| Compound | Symmetry | Case | Method | Remark | Result |
|---|---|---|---|---|---|
| Pb3S2Te | P6_3mc, hexagonal | - | SevenNet-0 (machine-learned potential) | doubtful: the cell is unstable against strain in DFT | Voigt–Reuss–Hill shear modulus 2.49 GPa; VRH-averaged elastic modulus E 7.27 GPa; c11 34.17 GPa; c12 33.49 GPa; c13 22.88 GPa; c33 38.70 GPa |
| CdFeC2O6 | R-3, rhombohedral | - | SevenNet-0 (machine-learned potential) | - | Voigt–Reuss–Hill shear modulus 27.71 GPa; VRH-averaged elastic modulus E 75.19 GPa; c11 160.0 GPa; c12 91.58 GPa; c13 61.59 GPa; c33 90.66 GPa |
| NdYIn2Al4 | P4/mmm | - | MACE-MPA-0 (machine-learned potential) | - | Voigt–Reuss–Hill shear modulus 43.77 GPa; VRH-averaged elastic modulus E 106.2 GPa; c11 108.8 GPa; c12 38.31 GPa; c13 38.53 GPa; c33 108.0 GPa |
| Rb2CaMgSb2 | P-4m2, tetragonal | fixed Rb2CaMgBi2 cell | PET-OMat-S+D3(BJ) (machine-learned potential) | - | Voigt–Reuss–Hill shear modulus 11.41 GPa; VRH-averaged elastic modulus E 27.84 GPa; c11 37.12 GPa; c12 6.43 GPa; c13 9.58 GPa; c33 25.32 GPa |
| Y2CoNi3Si4 | P-4m2, tetragonal | - | PET-OMat-S (machine-learned potential) | - | Voigt–Reuss–Hill shear modulus 64.40 GPa; VRH-averaged elastic modulus E 167.1 GPa; c11 216.7 GPa; c12 70.93 GPa; c13 118.8 GPa; c33 189.9 GPa |
| Mg2HgZnTe4 | R3m, rhombohedral | - | PET-OMat-S (machine-learned potential) | - | Voigt–Reuss–Hill shear modulus 13.52 GPa; VRH-averaged elastic modulus E 35.97 GPa; c11 56.80 GPa; c12 26.25 GPa; c13 22.16 GPa; c33 63.59 GPa |
| Ag5Zn2 | P-1, triclinic | - | PET-OMat-S (machine-learned potential) | - | Voigt–Reuss–Hill shear modulus 17.97 GPa; VRH-averaged elastic modulus E 50.47 GPa; ν (Hill average) 0.404; polycrystalline longitudinal elastic wave velocity v_l 3.452 km s⁻¹; polycrystalline shear wave velocity 1.386 km s⁻¹; Θ_D (elastic) 181.8 K |
| La3NiO | Pm-3m | - | MACE-MPA-0 (machine-learned potential) | - | Voigt–Reuss–Hill shear modulus 27.16 GPa; VRH-averaged elastic modulus E 72.11 GPa; c11 112.8 GPa; c12 47.92 GPa; c44 24.12 GPa; ν (Hill average) 0.327 |
| BeHg3SeTe3 | Amm2, orthorhombic | - | DFT-PBEsol | - | Voigt–Reuss–Hill shear modulus 17.48 GPa; VRH-averaged elastic modulus E 46.70 GPa; ν (Hill average) 0.336; polycrystalline longitudinal elastic wave velocity v_l 3.075 km s⁻¹; polycrystalline shear wave velocity 1.528 km s⁻¹; Θ_D (elastic) 164.8 K |
| SrPbTeO6 | P312, trigonal | fixed SrSnTeO6 cell | MACE-MPA-0 (machine-learned potential) | - | Voigt–Reuss–Hill shear modulus 37.12 GPa; VRH-averaged elastic modulus E 99.00 GPa; c11 200.9 GPa; c12 122.7 GPa; c13 54.33 GPa; c33 108.2 GPa |
| InGa6N7 | R3m, rhombohedral | - | PET-OMAD-S+D3(BJ) (machine-learned potential) | - | Voigt–Reuss–Hill shear modulus 88.60 GPa; VRH-averaged elastic modulus E 227.8 GPa; c11 316.4 GPa; c12 113.9 GPa; c13 92.07 GPa; c33 363.8 GPa |
| BaSrPb2Se4 | P2/m, monoclinic | - | DFT-PBEsol | - | Voigt–Reuss–Hill shear modulus 25.66 GPa; VRH-averaged elastic modulus E 65.29 GPa; ν (Hill average) 0.272; polycrystalline longitudinal elastic wave velocity v_l 3.555 km s⁻¹; polycrystalline shear wave velocity 1.989 km s⁻¹ |
| MgZn3S2Se2 | Pmm2, orthorhombic | - | DFT (r2SCAN) | - | Voigt–Reuss–Hill shear modulus 27.95 GPa; VRH-averaged elastic modulus E 73.57 GPa; ν (Hill average) 0.316; polycrystalline longitudinal elastic wave velocity v_l 4.979 km s⁻¹; polycrystalline shear wave velocity 2.582 km s⁻¹ |
| UPt2In | Fm-3m, cubic | - | MACE-MPA-0 (machine-learned potential) | not the ground state | Voigt–Reuss–Hill shear modulus 30.19 GPa; VRH-averaged elastic modulus E 83.75 GPa; c11 172.4 GPa; c12 99.23 GPa; c44 26.55 GPa; ν (Hill average) 0.387 |
| HgBiP | R3m, rhombohedral | - | hybrid DFT (HSE06) | doubtful: it relaxed to a cell whose proportions differ from the given one's by over 8% | Voigt–Reuss–Hill shear modulus 7.55 GPa; VRH-averaged elastic modulus E 19.36 GPa; c11 54.31 GPa; c12 15.70 GPa; c13 9.58 GPa; c33 8.85 GPa |
| InGaAlTe4 | P-4, tetragonal | P-4 ordering, 67% unlike pairs | MACE-MPA-0 (machine-learned potential) | doubtful | Voigt–Reuss–Hill shear modulus 9.55 GPa; VRH-averaged elastic modulus E 24.74 GPa; Γ-point frequency of the computational cell's topmost phonon branch 276.5 cm-1; ν (Hill average) 0.296; polycrystalline longitudinal elastic wave velocity v_l 2.550 km s⁻¹; polycrystalline shear wave velocity 1.373 km s⁻¹ |
| TaIr3Al2 | P4/mmm | at 5 GPa | PET-MAD-S 1.6 (machine-learned potential) | - | Voigt–Reuss–Hill shear modulus 132.5 GPa; VRH-averaged elastic modulus E 335.9 GPa; c11 438.0 GPa; c12 119.4 GPa; c13 167.4 GPa; c33 378.9 GPa |
| U2PN2 | P-3m1, trigonal | - | SevenNet-0 (machine-learned potential) | - | Voigt–Reuss–Hill shear modulus 65.99 GPa; VRH-averaged elastic modulus E 171.5 GPa; c11 228.3 GPa; c12 101.0 GPa; c13 107.2 GPa; c33 198.3 GPa |
| SrAg2S2 | I4/mmm, tetragonal | - | DFT (r2SCAN) | - | Voigt–Reuss–Hill shear modulus 17.55 GPa; VRH-averaged elastic modulus E 48.30 GPa; c11 110.8 GPa; c12 45.34 GPa; c13 39.28 GPa |
| KSeO4 | P-1 | - | MACE-MPA-0+D3(BJ) (machine-learned potential) | - | Voigt–Reuss–Hill shear modulus 10.38 GPa; VRH-averaged elastic modulus E 26.96 GPa; ν (Hill average) 0.299; polycrystalline longitudinal elastic wave velocity v_l 3.511 km s⁻¹; polycrystalline shear wave velocity 1.879 km s⁻¹; Θ_D (elastic) 242.3 K |
| W3GeSi5 | I4mm | - | SevenNet-l3i5 (machine-learned potential) | - | Voigt–Reuss–Hill shear modulus 94.68 GPa; VRH-averaged elastic modulus E 247.8 GPa; c11 287.5 GPa; c12 224.0 GPa; c13 103.9 GPa; c33 515.6 GPa |
| Sc2MnMoO6 | R3, rhombohedral | - | PET-OMat-S (machine-learned potential) | - | Voigt–Reuss–Hill shear modulus 54.72 GPa; VRH-averaged elastic modulus E 147.2 GPa; c11 254.9 GPa; c12 142.8 GPa; c13 110.4 GPa; c33 208.3 GPa |
| Ti2PtNi | P2_1/m, monoclinic | - | PET-OMat-S (machine-learned potential) | - | Voigt–Reuss–Hill shear modulus 40.39 GPa; VRH-averaged elastic modulus E 112.0 GPa; ν (Hill average) 0.387; polycrystalline longitudinal elastic wave velocity v_l 4.697 km s⁻¹; polycrystalline shear wave velocity 2.016 km s⁻¹; Θ_D (elastic) 277.5 K |
| In4AlP4Sb | R3m, rhombohedral | - | MACE-MPA-0 (machine-learned potential) | - | Voigt–Reuss–Hill shear modulus 24.75 GPa; VRH-averaged elastic modulus E 65.77 GPa; c11 103.6 GPa; c12 49.00 GPa; c13 39.95 GPa; c33 111.0 GPa |
| Sc4AsS4 | I4/m, tetragonal | - | MACE-MPA-0 (machine-learned potential) | - | Voigt–Reuss–Hill shear modulus 52.90 GPa; VRH-averaged elastic modulus E 127.4 GPa; c11 157.6 GPa; c12 22.83 GPa; c13 24.04 GPa; c33 192.2 GPa |
| HfPd8 | I4/mmm | - | PET-OMat-S (machine-learned potential) | - | Voigt–Reuss–Hill shear modulus 56.28 GPa; VRH-averaged elastic modulus E 151.4 GPa; c11 261.1 GPa; c12 86.26 GPa; c13 142.4 GPa; c33 198.4 GPa |
| CeCu2Al3 | P6/mmm, hexagonal | - | SevenNet-0 (machine-learned potential) | - | Voigt–Reuss–Hill shear modulus 33.82 GPa; VRH-averaged elastic modulus E 91.01 GPa; c11 131.1 GPa; c12 74.29 GPa; c13 77.77 GPa; c33 169.7 GPa |
| Mg2TiHg | P4/mmm, tetragonal | - | MACE-MPA-0 (machine-learned potential) | - | Voigt–Reuss–Hill shear modulus 36.72 GPa; VRH-averaged elastic modulus E 93.21 GPa; c11 92.37 GPa; c12 57.95 GPa; c13 51.79 GPa; c33 97.61 GPa |
| Cr2Au5Si | Pbam | - | PET-OMat-S (machine-learned potential) | not the ground state | Voigt–Reuss–Hill shear modulus 28.24 GPa; VRH-averaged elastic modulus E 78.30 GPa; ν (Hill average) 0.386; polycrystalline longitudinal elastic wave velocity v_l 3.338 km s⁻¹; polycrystalline shear wave velocity 1.437 km s⁻¹; Θ_D (elastic) 188.2 K |
| ZrRuFeGe | F-43m, cubic | - | DFT-PBEsol | - | Voigt–Reuss–Hill shear modulus 95.59 GPa; VRH-averaged elastic modulus E 249.9 GPa; c11 359.4 GPa; c12 144.3 GPa; c44 88.37 GPa; ν (Hill average) 0.307 |
| LiTmNiSn | F-43m | - | PET-OMat-S (machine-learned potential) | - | Voigt–Reuss–Hill shear modulus 58.79 GPa; VRH-averaged elastic modulus E 143.4 GPa; c11 151.6 GPa; c12 52.26 GPa; c44 65.78 GPa; ν (Hill average) 0.220 |
| TaNbAsBi | Cm, monoclinic | - | PET-MAD-S 1.6 (machine-learned potential) | - | Voigt–Reuss–Hill shear modulus 78.99 GPa; VRH-averaged elastic modulus E 198.1 GPa; ν (Hill average) 0.254; polycrystalline longitudinal elastic wave velocity v_l 4.553 km s⁻¹; polycrystalline shear wave velocity 2.614 km s⁻¹; Θ_D (elastic) 318.3 K |